Simulation summary

SevenNet-l3i5 (machine-learned potential) gives IrInO4 (I41md, No. 109) a frequency of the lowest Γ-point optical mode (negative values denote imaginary frequencies) of 87.29 cm⁻¹.
PBE0-1/3 predicts that zinc-blende SnC (F-43m, No. 216) has a theoretical band gap of 2.66 eV.
HISS+SOC predicts that Mg2GaSn (I4/mmm, No. 139) has a V/N of 21.1 Å^3/atom.
rVV10 gives β-GaSe (P63/mmc) (-0.75% uniaxial strain along [1-100]) a strain energy of 0.357 meV atom⁻¹ and a uniaxial tensile stress (negative in compression) of -0.593 GPa.
HSE06 gives RbMgZnBO3Br2 (R3, No. 146) a frequency of the lowest Γ-point optical mode (negative values denote imaginary frequencies) of 35.30 cm⁻¹.
r²SCAN predicts that Sc2O2Se (P-3m1) (remark: without LO-TO splitting) has an ω_max(Γ) of 511 cm⁻¹.
HSE12s gives ScZrV2Sb2 (I4mm, No. 107) a V/N of 19.1 Å^3/atom.
HSE03 gives Mo2SSe3 (C2/m, No. 12) (keeping the Zr2SSe3 lattice) a net magnetic moment μ of 0.48 Bohr magnetons per atom.
PET-OMat-S (machine-learned potential) predicts that Cr3Si (Pm-3n) (-1.2% biaxial strain in the (001) plane) has a frequency of the lowest Γ-point optical mode (negative values denote imaginary frequencies) of 213.2 cm⁻¹.
PBEsol on HSE06 bands+SOC gives Sr2PdH4 (I4/mmm, No. 139) a μn (directional avg., T = 300 K) of 47.47 cm²/Vs, an ab-plane electron mobility μe at room temperature of 70.66 cm²/Vs, a directionally averaged hole mobility at room temperature of 21.75 cm²/Vs, a basal-plane μp at room temperature of 32.61 cm²/Vs and a hole mobility μh along [001] at room temperature of 0.040 cm²/Vs.
HSE06 predicts that Ta2Cu (I4/mmm, No. 139) has a V/N of 16.1 Å^3/atom.
HSE06 predicts that Ag2GaBSSe3 (P1, No. 1) has a theoretical lowest direct bandgap of 2.195 eV.
DD-r2SCANH predicts that AlInGaBAs4 (Pm, No. 6) (at 1.5 GPa) has a theoretical band gap of 0.97 eV.
r²SCAN predicts that GaSb2BAs4 (P3m1, No. 156) has a V/N of 25.4 Å^3/atom.
r2SCAN+D3(BJ)-ATM gives RbCuSe (I4/mmm, No. 139) a formation energy from the elements of -0.71 eV per atom.
mBEEF gives Bi2OTe2 (Cmc21, No. 36) a formation energy from the elements of -0.45 eV per atom.
HSE06 predicts that NiAs-type AlAs (+2.4% biaxial strain in (0001), no Poisson relaxation) has a theoretical band gap of 0.00 eV. Experiment gives unstrained AlAs (F-43m) a band gap of 2.16 eV (298 K).
GGA-PBEsol predicts that Ag2InAlS2Se2 (P1, No. 1) has a theoretical lowest direct bandgap of 0.710 eV.
r²SCAN gives Rb2BaSn2Te4 (C2/m, No. 12) a frequency of the lowest Γ-point optical mode (negative values denote imaginary frequencies) of 38.05 cm⁻¹.
r²SCAN predicts that K3RbBeAs2 (R3m, No. 160) has a frequency of the lowest Γ-point optical mode (negative values denote imaginary frequencies) of 40.28 cm⁻¹, a mean high-frequency relative permittivity of 4.221 and an isotropically averaged refractive index n(λ → ∞) of 2.054.
GGA-PBEsol gives La2IrCuC (P4/mmm, No. 123) a B0 of 105 GPa.
GGA-PBEsol gives HfTi3C2N2 (I4/mmm) a density of states N(E) averaged over approximately EF ± 0.2 eV of 0.316 states/eV per atom, a G_Hill of 202.0 GPa, a VRH-averaged elastic modulus E of 486.4 GPa, an elastic modulus C11 of 565.5 GPa, an elastic modulus C12 of 118.6 GPa and an elastic modulus C13 of 120.2 GPa.
r²SCAN gives TiPtNiZn (I-4m2, No. 119) a V/N of 13.5 Å^3/atom.
HSE06 predicts that Ni6In2N (Fm-3m) (remark: doubtful: the average over energy may be far from the value at the Fermi level itself, and can even change the other way) has a density of states N(E) averaged over approximately EF ± 0.2 eV of 0.241 states/eV per atom.
SOGGA predicts that YScNi4Ga2 (P-6m2, No. 187) has a formation energy from the elements of -0.58 eV per atom.
AM05 predicts that In2Ga2AlP5 (R3m, No. 160) (remark: doubtful: it includes the strain energy of another functional's geometry) has a formation energy from the elements of -0.32 eV per atom.
GGA-PBEsol gives BeCu2SiS4 (I-42m, No. 121) (+3% biaxial strain in (100), no Poisson relaxation) (remark: doubtful) a mean high-frequency relative permittivity of 7.480 and an isotropically averaged refractive index n(λ → ∞) of 2.735.
r²SCAN predicts that Mg2ScSn (P4/mmm, No. 123) (biaxially strained by +1.2% in the (001) plane) has a lattice parameter a of 4.408 Å, a unit-cell edge length c of 4.540 Å, a density of 3.995 g/cm^3, a mean NN distance of 3.117 Å, a distance from scandium to the closest atom in its first coordination shell of 3.117 Å and a longest Sc bond length in the first coordination shell of 3.164 Å.
r²SCAN predicts that Y6InGa2P3 (C2/m, No. 12) has a formation energy from the elements of -1.18 eV per atom.
PET-OMAD-S (machine-learned potential) predicts that Zr2B (R-3m) has a formation energy from the elements of -0.53 eV per atom.
HSE06 predicts that Mg2HgPb (Fm-3m, No. 225) has a formation energy from the elements of -0.17 eV per atom.
HSE06 gives Sn4STe3 (R-3m) (+2% uniaxial strain along [11-20]) a theoretical band gap of 0.00 eV.